Calculated properties

| Crystal | Space group | Functional | Result |
|---|---|---|---|
| europium tantalate | I4₁/amd, no. 141 | DFT (r2SCAN) | density 7.22 g/cc; cohesive energy 6.69 eV atom⁻¹ |
| Na2InBi | Fm-3m | DFT (r2SCAN) | density 5.59 g/cc; cohesive energy 2.03 eV atom⁻¹; electronic density of states at the Fermi level N(EF) 0.01 per eV per atom |
| Zr2Rh | I4/mcm | DFT-PBE | density 7.91 g/cc; E_hull (compound itself excluded from the hull) -8 meV atom⁻¹; cohesive energy 6.60 eV atom⁻¹; electronic density of states at the Fermi level N(EF) 1.53 per eV per atom |
| calcium magnesium cobalt hydride (CaMgCoH₅) | P4/nmm, no. 129 | DFT (r2SCAN) | density 2.87 g/cc; E_hull (compound itself excluded from the hull) 20 meV atom⁻¹; cohesive energy 2.95 eV atom⁻¹ |
| strontium magnesium phosphide (Sr₂MgP₂) | Cmc2₁, no. 36 | LAK | density 3.19 g/cc; E_hull (compound itself excluded from the hull) -13 meV atom⁻¹ |